Computed values

| compound | space group | case | method | remark | result | expt. |
|---|---|---|---|---|---|---|
| orthorhombic In$_{2}$Al$_{2}$As$_{3}$Sb | Amm2 | - | HSE06 | - | calculated VBM–CBM gap 0.60 eV | - |
| trigonal LuAl$_{2}$Si$_{2}$ (lutetium aluminum silicide) | P-3m1 | +0.8% biaxial strain in the (0001) plane | r2SCAN | - | DOS near E$_{F}$ (about ±0.2 eV) 0.273 states/eV per atom; strain energy per atom 1.303 meV/atom; mean in-plane stress σ$_{∥}$ (positive = tensile) 1.302 GPa | - |
| AuAlSe2 | P42/m | on the lattice of AgAlSe2 | GW (G0W0@r²SCAN) | - | calculated smallest direct gap 4.552 eV | - |
| tetragonal intermetallic ZnAu$_{2}$Al | P4/mmm | - | HSE06 | - | lowest zone-centre optic mode frequency (negative when imaginary) 46.37 cm^-1 | - |
| tetragonal intermetallic MgZr$_{3}$ | I4/mmm | -1.5% biaxial strain in the (001) plane | LDA | doubtful: the average over energy may be far from the value at the Fermi level itself, and can even change the other way | DOS near E$_{F}$ (about ±0.2 eV) 0.822 states/eV per atom | - |
| CsAu2RhCl6 | R-3 | - | PBEsol | - | electron effective mass m* 1.34 m_e | - |
| rhombohedral InGa$_{3}$P$_{3}$As | R3m | - | HSE06 | - | lowest zone-centre optic mode frequency (negative when imaginary) 48.15 cm^-1 | - |
| CuHg2BSe4 | I-4 | - | TM | - | volume per atom 22.1 Å³/atom | - |
| trigonal TaCr$_{2}$SiC$_{4}$ | P3m1 | at 4.5 GPa | r²SCAN+SOC | - | DOS near E$_{F}$ (about ±0.2 eV) 0.295 states/eV per atom; largest local magnetic moment (spin contribution) 2.122 μ_B; largest orbital moment magnitude on any atom 0.017 μ_B | - |
| orthorhombic Ca$_{4}$TiSiO$_{8}$ | Cmmm | - | MACE-MPA-0 (machine-learned potential) | doubtful: the cell and its end members may not have kept one structure | energy relative to the composition-weighted average of Ca$_{2}$SiO$_{4}$ and Ca$_{2}$TiO$_{4}$ in their I4/mmm forms -27.51 meV/atom | - |
| tetragonal intermetallic V$_{5}$Pd | P4/mmm | on the lattice of Ti5Pd | PBEsol | - | mean NN distance 2.747 Å; average distance from the V site to its 12 nearest neighbors 2.819 Å | - |
| LaScO3 | P63/mmc | - | PBEsol | - | static dielectric constant ε$_{0}$ 19.8 | LaScO3 (Pnma): static permittivity 30 (298 K) |
| tetragonal intermetallic HfTiMnAu | P4mm | - | HSE06 | - | volume per atom 16.3 Å³/atom | - |
| tetragonal intermetallic BaPdZn$_{3}$ | I4mm | - | r²SCAN-L | - | calculated VBM–CBM gap 0.00 eV | - |
| monoclinic HfNbSi$_{2}$CGe$_{3}$ | Cm | - | LDA | doubtful: it includes the strain energy of another functional's geometry | formation energy 0.07 eV/atom | - |
| Hf3CO2 | Immm | -2% biaxial strain in the (001) plane | PBEsol | without LO-TO splitting | highest optical phonon frequency at Γ 719 cm^-1 | - |
| monoclinic Mg$_{4}$Se$_{3}$Te | Cm | -0.5% uniaxial strain along [010] | r2SCAN | - | lowest zone-centre optic mode frequency (negative when imaginary) 50.24 cm^-1; average ε$_{∞}$ 4.460; zero-frequency electronic refractive index (directional average) 2.112 | - |
| orthorhombic Na$_{2}$PdS$_{2}$ (sodium palladium sulfide) | Immm | - | PBEsol | doubtful | static dielectric constant ε$_{0}$ 14.3 | - |
| tetragonal intermetallic V$_{3}$Pd$_{2}$ | I4/mmm | - | HSE06 | - | lowest zone-centre optic mode frequency (negative when imaginary) 87.13 cm^-1 | - |
| hexagonal intermetallic IrCuAl$_{2}$ | P-6m2 | - | HSE06 | - | calculated VBM–CBM gap 0.00 eV | - |
| hexagonal HfTaCSb | P6$_{3}$mc | on the lattice of HfZrCSb | BEEF-vdW | - | DOS near E$_{F}$ (about ±0.2 eV) 0.488 states/eV per atom | - |
| rhombohedral thallium mononitrate | R3m | - | HSE06 | - | formation energy -0.55 eV/atom | TlNO3 (Pnma): formation enthalpy -58.01 kcal/mol (298 K) |
| LaEuPo2 | P4/mmm | - | PBEsol+SOC | - | net spin moment 1.75 μB/atom | - |
| Rb3SeO4H | P-43m | - | SG4 | - | electron effective mass m* 1.32 m_e | - |
| Cu₂Al₂SeSTe₂ | C2 | +1.5% uniaxial deformation along [010] | r2SCAN | - | lowest zone-centre optic mode frequency (negative when imaginary) 60.06 cm^-1 | - |
| hexagonal TiTa$_{3}$N$_{4}$ (titanium tantalum nitride) | P-6m2 | on the lattice of TiMo3N4 | r²SCAN-L | - | calculated VBM–CBM gap 0.00 eV | - |
| Ag | R-3m | - | WC | doubtful | mean magnitude of the group velocity on the Fermi surface 13.03 10⁵ m/s | - |
| tetragonal intermetallic Ti$_{2}$Ru$_{3}$PtAl$_{2}$ | P4/mmm | - | r²SCAN+SOC | - | formation energy -0.92 eV/atom | - |
| rhombohedral ScZn$_{3}$InO$_{6}$ (scandium zinc indium oxide) | R3m | at 4 GPa | evGW0@r²SCAN | - | calculated VBM–CBM gap 3.40 eV | - |
| monoclinic Na$_{2}$BiSbSe$_{4}$ | P2/m | - | HSE06 | without LO-TO splitting | highest optical phonon frequency at Γ 185 cm^-1 | - |
| trigonal MgCdZnS$_{3}$ (magnesium cadmium zinc sulfide) | P3m1 | -2.4% biaxial strain in the (0001) plane | r2SCAN | - | a 3.882 Å; unit-cell parameter c 10.02 Å; density 3.789 g/cm³; mean NN distance 2.391 Å; minimum distance from Cd to its nearest neighbors 2.497 Å; d$_{max}$ from Cd to its first coordination shell 2.522 Å | - |
| GeS2 | P3121 | -1.5% biaxial strain in the (0001) plane | HISS | - | calculated VBM–CBM gap 3.51 eV | unstrained GeS2 (phase not stated): band gap 3.4 eV |